Calculated properties

interstitial O near the interface of amorphous HfO2 on amorphous In2O3, 6.8 Å into the amorphous In2O3 from interface 1, bonded to 1 In + 2 O at charge +2, bonded to 4 In at charge -2
functional: HSE
remark: one site in one model; one charge is only metastable; the glass itself may hold the carrier; includes a wider rearrangement of the stack; the defect moves or rebonds away from this site; its depth differs with its charge; this method missed its lab check
(0/-2) charge transition level above the a-In2O3 VBM: 2.17 eV
E_CBM(a-In2O3) − ε(0/-2): -0.13 eV
(0/-2) charge transition level above the a-HfO2 VBM: 2.40 eV
E_CBM(a-HfO2) − ε(0/-2): 3.15 eV